DFT results

Va_Ge–Ga_Ge in alpha-Ge (at the measured lattice, charge -1, atom: Ge with 3 Ge at 2.51 Å, 2.0 Å from the defect) was studied in PBEsol ΔSCF on r2SCAN geometries (remark: such values missed their lab check; the ground state's spin is unsure; one k-point can split like atoms by about 0.3 eV; less sure, as charge may have moved towards the hole), where its ΔBE(Ge 2p) vs. defect-free bulk equals -0.83 eV.
Within HSE06 ΔSCF, a Ge atom (bonded to 4 Si at 2.41 to 2.70 Å; 2.1 Å from the defect's centre; 7.4 Å into the Si0.75Ge0.25 from the interface) at a Ge vacancy (charge -2; 6.3 Å into the Si0.75Ge0.25 from the interface) in a stack of SiO₂ on Si₀.₇₅Ge₀.₂₅(001) pseudomorphic to Si (remark: atoms' shifts narrowly missed their lab check; one small model of the interface; the alloy is an ordered stand-in) is found to have a Ge 2p binding energy shift referenced to the average in the interior of defect-free Si₀.₇₅Ge₀.₂₅ of -1.10 eV.